Simulation summary

ordered Ba0.5Sr0.5In0.25Ga0.75Al (space group I4mm, no. 107), +3% shear strain between [110] and [001] / DFT (r2SCAN) / mean nearest-neighbor separation: 2.936 Å / smallest first-neighbour distance of indium: 2.859 Å / maximum first-shell In–neighbour separation r_max: 2.890 Å
SrAuSb (space group P-6m2), +1.6% uniaxial strain along [11-20], other dimensions held / DFT (r2SCAN) / mean nearest-neighbor separation: 2.982 Å / smallest first-neighbour distance of gold: 2.734 Å / maximum first-shell Au–neighbour separation r_max: 2.745 Å
AgAuAl2O4 (space group P-6m2, no. 187), +3% uniaxial strain along [0001], other dimensions held / DFT (r2SCAN) / mean nearest-neighbor separation: 1.993 Å / smallest first-neighbour distance of silver: 2.177 Å / maximum first-shell Ag–neighbour separation r_max: 2.177 Å
cubic boron arsenide, +5.4% shear strain between [110] and [001] / DFT (r2SCAN) / mean nearest-neighbor separation: 2.039 Å / smallest first-neighbour distance of arsenic: 2.039 Å / maximum first-shell As–neighbour separation r_max: 2.110 Å